DFT results

## sulfur–gallium neutral-atom pair in isolation, state: lowest found, energy reference: free atoms
scalar-relativistic r2SCAN results
remark: not checked against measurements
interaction energy (0.2 Å apart): 9369.4 eV
interaction energy (0.25 Å apart): 5837.3 eV
interaction energy (0.3 Å apart): 3773.5 eV
interaction energy (0.35 Å apart): 2539.0 eV
interaction energy (0.4 Å apart): 1781.6 eV
interaction energy (0.45 Å apart): 1299.1 eV

## Si32P4O74 supercell representing PSG with Si/P = 8, reaction Si-O + HBr → Si-Br + H-O of one molecule with one Si-O bond, attack on the Si of an SiO4 unit at one 1.63 Å bond chosen for a low saddle point, leaving O shared by 2 Si with a bridging angle of 126°
transition-state theory on r2SCAN+rVV10 results
remark: not checked against measurements; the glass is a bond-switching model; may be several orders of magnitude too high; rough, as the saddle's unstable mode wasn't resolved; the attacked bond doesn't fully break; no tunnelling or back reaction
log10 of the rate constant in s⁻¹ (once the molecule is beside the bond, 25 °C): -6.4
log10 of the rate per bond in s⁻¹ (in equilibrium with the gas at 1 bar, 25 °C): -8.1

## Mo(110) slab with a HCOO adsorbate layer, in-plane cell area 1.12 nm²
optB88-vdW//rev-vdW-DF2 results
remark: at best metastable in rev-vdW-DF2; a forced packing, past saturation
mean formation energy per adsorbate (12.5 per nm², against H2O(g), CH4(g) and H2(g)): 1.28 eV

## tetragonal P42/nmc HfO2 with Zr substituting 50% of the cations, fully relaxed Hf16Zr16O64 supercell, one special quasi-random structure
r2SCAN+rVV10 results
density: 8.328 g/cm³
effective polar phonon frequency: 178 cm-1

## Zn and Hf co-doped wurtzite GaN (8.33% and 8.33% of cation sites, respectively), fully relaxed Ga40Zn4Hf4N48 supercell, one special quasi-random structure
r2SCAN+rVV10 results
effective coordination number of N: 4.0
mean bond length of N: 1.961 Å

## Ni2VGa (Fm-3m), r2SCAN lattice parameters and atomic positions
LAK results
remark: the lattice has imaginary phonons at 295 K in one or more functionals
mean Fermi velocity: 3.04 ×10⁵ m/s

## dissociative electron capture by gaseous C2H5 to give C2H4 + H⁻, parent molecule: ethyl radical
ωB97M-V//ωB97X-D3(BJ) results
remark: not checked against measurements
thermochemical threshold energy at 0 K: 0.77 eV

## a-SiN:H with 20 at.% H (Si44N62H26 model), reaction Si-H + H2 → Si-H + H2 of one molecule with one Si-H bond, scissile bond 1.48 Å, one site picked for a low-lying TS, Si reaction center bound to 1 H and 3 N, departing H bound to 1 Si
transition-state theory on r2SCAN+rVV10 results
remark: not checked against measurements; the glass is a bond-switching model; other bonds change too; may be several orders of magnitude too high; no tunnelling or back reaction
log10 of the rate constant in s⁻¹ (once the molecule is beside the bond, 25 °C): -22.1
log10 of the rate per bond in s⁻¹ (in equilibrium with the gas at 1 bar, 25 °C): -23.4

## beta-Ga2O3 (C2/m), Ni_i diffusion, path: the lowest for long-range travel along one line, charge +1
r2SCAN meta-GGA results
remark: not checked against measurements
migration barrier: 0.08 eV

## bare Ir(111), N atom (bonded to 2 C and Si, and to Ir of the surface; one of 2 alike) of intact adsorbed SiMe2(NMe2)2, coverage 0.98 per nm²
r2SCAN+rVV10 results
bond length N-C: 1.49 Å
bond length N-Si: 1.81 Å
bond length N-Ir (to the surface): 2.28 Å
height above the adsorbate-free surface's top heavy atom: 2.4 Å

## ZnInGaO4 (R3m), interstitial Fe
r2SCAN meta-GGA results
Bader charge of the Fe atom (defect charge +2): 1.31 e
Bader charge of the Fe atom (defect charge +1): 0.99 e

## monoclinic (P21/c) HfO2 with Ti on 12.5% of the cation sites, stress-free, one quasi-random Hf28Ti4O64 cell
DFT (PBEsol) results
remark: not checked against measurements
shortest edge of the pseudocubic cell: 5.059 Å
middle edge of the pseudocubic cell: 5.143 Å
longest edge of the pseudocubic cell: 5.247 Å

## hydroxyl-covered monoclinic HfO2(001) with a bridging OH density of 7.6 × 10¹⁴ cm⁻², C atom (in C6H17HfN2O; bonded to 2 H, N and C; one of 2 alike) of the adsorbed product of the step O-Hf(NEtMe)3* + H2O → O-Hf(NEtMe)2(OH)* + HNEtMe (earlier: Hf(NEtMe)4 binds at O-H and loses NEtMe as HNEtMe), coverage 0.95 × 10¹⁴ cm⁻²
r2SCAN ΔSCF on r2SCAN+rVV10 geometries results
remark: not checked against measurements; the product may have lower forms
core-level C 1s binding-energy shift (relative to C bonded to 2 H, N and C in gaseous Hf(NEtMe)4): -0.49 eV
initial-state part of the C 1s shift (relative to C bonded to 2 H, N and C in gaseous Hf(NEtMe)4): 0.38 eV
final-state (screening) part of the C 1s shift (relative to C bonded to 2 H, N and C in gaseous Hf(NEtMe)4): -0.87 eV

## intermediate in the aqueous cleavage of the Ge-Sn bond of GeH2(OH)-SnH3 (a cluster model of GeSn) by water, 3 further explicit waters, in pure water, direct path with no adduct; at this point: with the bond broken and a new group on the center
ωB97M-V/SMD//B3LYP-D4 results
intrinsic atomic orbital charge on the central Ge: 1.19 e
intrinsic atomic orbital charge on the leaving Sn: -0.16 e

## amorphous Si3N4 with 4.3 NH2 and 4.3 NH per nm², N atom (bonded to 2 C and Mo; 3.1 Å above the adsorbate-free surface's top heavy atom; one of 2 alike) of intact adsorbed Mo(NMe2)4, coverage 0.86 per nm²
HSE06 ΔSCF on r2SCAN+rVV10 geometries results
remark: not checked against measurements; one small patch, and a learned potential made the glass; the surface is metastable, as it has a lower form; partly dissociated, with a bond stretched by over 18%; a bond of the surface opens
core-level N 1s binding-energy shift (relative to N bonded to 2 C and Mo in gaseous Mo(NMe2)4): -0.14 eV

## diamond (C), substitutional Pd impurity (Pd_C), defect charge -1, spin magnetic moment 3 μB
DFT (PBEsol) results
remark: its small supercell probably lowers the symmetry; from a small supercell, whose images affect the defect strongly
distance from Pd to C (the 4 nearest C): 1.86 Å
stretching force constant between Pd and C (the 4 nearest C): 25.4 eV/Å²

## L10 PtZn, single-crystalline, (111) top surface, in-plane current with I ⟂ [1-10], specularity parameter p = 0 at all surfaces
r2SCAN + a Boltzmann size-effect model results
remark: not checked against measurements; its bulk resistivity comes from a calculation that missed its lab check
square-wire resistivity at 295 K (5 nm wide): 15.0 μΩ cm
square-wire resistivity at 295 K (10 nm wide): 9.37 μΩ cm
square-wire resistivity at 295 K (20 nm wide): 6.29 μΩ cm

## AlCl3 adsorbed on hydroxylated monoclinic ZrO2(-111) with 4.5 × 10¹⁴ bridging OH per cm², molecularly adsorbed at 0.75 per nm²
rev-vdW-DF2//r2SCAN+rVV10 results
remark: not checked against measurements; a bond of the surface opens
adsorption energy (against half a free Al2Cl6 molecule): -2.64 eV

## dried amorphous SiO2 with strained, exposed Si sites and 1.4 free OH/nm², band of the Si-O stretch of O bonded to Hf and Si (mixed with the Hf-O stretch of O bonded to Hf and Si; one mode per cell) at the reacting site after the step O-H* + HfCl4 → O-HfCl3* + HCl, in-plane cell area of 1.5 nm²
DFT (PBEsol) results
remark: not checked against measurements; one small patch, and a learned potential made the glass; the product may have lower forms; rough, from few k-points
infrared intensity (per cell, summed over both in-plane directions): 800 km/mol

## amorphous multicomponent oxide with In, Ga and Zn cations in a mole ratio of 4:1:1, O atom (bonded to 2 In and 2 Ga; 3.35 Å from the defect) at an O vacancy (charge +2; the missing O was bonded to 2 In and 2 Ga; nearest metals Ga at 2.2 Å, In at 2.3 Å, In at 2.5 Å, Ga at 2.8 Å and Zn at 3.3 Å)
r2SCAN meta-GGA results
remark: not checked against measurements; a learned potential made the glass; includes a lasting rearrangement of the glass; without the cell's charged background, about 0.2 eV higher per unit of positive charge; with the core hole its sign may differ
initial-state O 1s binding-energy shift (relative to its element's mean in the defect-free film): 0.21 eV
initial-state O 1s binding-energy shift (relative to the same atom without the defect): 0.15 eV

## Nb on Hf's site beside a vacancy of S in free-standing monolayer 1T-HfS2
r2SCAN+rVV10 results
remark: such values missed their lab check
transition level above valence band (+2/+1): 0.74 eV
transition level below conduction band (+2/+1): 0.88 eV
transition level relative to the vacuum level (+2/+1): -5.96 eV
transition level above valence band (+1/0): 1.20 eV
transition level below conduction band (+1/0): 0.43 eV
transition level relative to the vacuum level (+1/0): -5.51 eV

## Si (Fd-3m), under (001)[110] shear, all other stress components relaxed
HSE06 on r2SCAN geometries results
remark: on a coarse k-mesh that may miss the band edges
band gap (at r2SCAN's highest stress): 0.00 eV

## bare TiN(100), (1-ethyl-1,4-cyclohexadiene)(ethylbenzene)ruthenium adsorbed on a full inhibitor layer of butanal (bound by butanal → C4H7O* + ½ H2; 5.6 per nm²), 1.78 nm² cell
transition-state theory on optB88-vdW//r2SCAN+rVV10 results
remark: not checked against measurements; its electronic state is in doubt; with estimated vibrations
log10 of the rate constant of molecular desorption in s⁻¹ (150 °C): 10.2
log10 of the rate constant of molecular desorption in s⁻¹ (250 °C): 11.9
log10 of the rate constant of molecular desorption in s⁻¹ (350 °C): 13.1

## intermediate in the gas-phase ligand-exchange reaction BBr3 + AlCl3 → BBr2Cl + AlBrCl2, singlet, with both the reactant and the product bonds
ωB97X-D3(BJ) results
entropy at 298 K and 1 bar relative to the separated reactants: -156.9 J/(mol K)
total Hirshfeld charge on the first reactant's atoms: -0.04 e

## gaseous ReO3(NH2), name: amidotrioxorhenium
ωB97M-V//ωB97X-D3(BJ) results
change in the cation's energy on relaxing from the neutral's geometry: -0.29 eV
change in the anion's energy on relaxing from the neutral's geometry: -0.56 eV

## the aqueous reaction HF + Si(NH2)2(SiH3)(NHSiH3) → SiH3(NH2) + SiF(NH2)2(SiH3), undissociated molecules at 1 mol/L in pure water, no explicit solvent
ωB97M-V/SMD//B3LYP-D4 results
remark: checked against only a few measurements; the continuum hydrates HF too weakly
Gibbs energy of reaction at 25 °C: -82.6 kJ/mol
electronic energy of reaction: -75.5 kJ/mol

## indium gallium oxide (amorphous, 3 In per 1 Ga), O atom (neighbours Ga at 1.82 Å (which has 4 O), Ga at 1.91 Å (5 O), In at 2.15 Å (6 O)), pristine structure from quench run 4, 1 eV line broadening, absolute energy scale set by the measured peak of ZnO
LAK with a full core hole on r2SCAN geometries results
remark: such values missed their lab check; a learned potential made the glass
onset of the O K-edge absorption (where the cross-section reaches 0.25 Mb): 532.44 eV
centroid of the O K-edge absorption (over 528 to 548 eV): 538.70 eV
peak energy of the O K-edge absorption (1st of 2 peaks): 534.4 eV
peak energy of the O K-edge absorption (2nd of 2 peaks): 537.8 eV

## Si0.5Ge0.5(100)-(2×1), with one Cl on each dimer atom, recoil ejection of GeCl from the surface, kick along the outward normal to the group GeCl as a whole, which has 2 Ge-Ge and 1 Ge-Si bonds to the surface and whose Ge lies 2.05 Å below the highest atom, 1.22 nm² cell at 0 K
r2SCAN meta-GGA results
mean length of its Ge-Ge bonds to the surface (before the kick): 2.45 Å
length of its Ge-Si bond to the surface (before the kick): 2.47 Å
Ge-Cl bond length within the group (before the kick): 2.17 Å
total Bader charge of the group (before the kick): -0.11 e

## gas-phase reaction Ag(OMe) → Ag + OMe
PBE0-D3(BJ) results
Ag-O distance to the leaving ligand in the reactant: 2.019 Å
total Wiberg-Mayer bond order to the leaving ligand: 0.66
relaxed force constant of the bond that breaks: 203 N/m
Bader charge on the leaving ligand in the reactant: -0.56 e
electronic dissociation energy to unrelaxed fragments: 161 kJ/mol

## gaseous WCl5(OH2), name: aquapentachlorotungsten
B2GP-PLYP-D3(BJ)//ωB97X-D3(BJ) results
remark: not checked against measurements; a structure keeps a stray imaginary mode
adiabatic ionization energy: 7.97 eV

## indium zinc oxide (amorphous, 2 In per 1 Zn), O atom (neighbours Zn at 2.05 Å (which has 4 O), In at 2.10 Å (5 O), In at 2.30 Å (6 O), In at 2.35 Å (6 O); 3.59 Å from the defect) at interstitial H (charge -1; as H on metal; nearest metals Zn at 1.6 Å, Zn at 1.7 Å, In at 3.0 Å, Zn at 3.3 Å and In at 3.4 Å)
r2SCAN meta-GGA results
remark: not checked against measurements; a learned potential made the glass; usually not the lowest form at this charge; without the cell's charged background, about 0.2 eV higher per unit of positive charge; with the core hole its sign may differ
initial-state O 1s binding-energy shift (relative to its element's mean in the defect-free film): 0.22 eV
initial-state O 1s binding-energy shift (relative to the same atom without the defect): 0.18 eV

## EtCpH adsorbed on the Ru(10-15) surface, EtCpH: 1-ethylcyclopentadiene
rev-vdW-DF2 results
remark: this method missed its lab check
adsorption energy (negative if bound): -3.04 eV
formation energy (against CH4(g) and H2(g)): 4.07 eV